compound	space group	lab value	functional	enthalpy of formation [eV/atom]
SnZnS2	P63mc	-	rVV10	-0.66
tetragonal CaF2	P42/mnm	CaF2 (fluorite, Fm-3m): formation enthalpy = -1219.6 kJ/mol (298.15 K)	r²SCAN	-4.17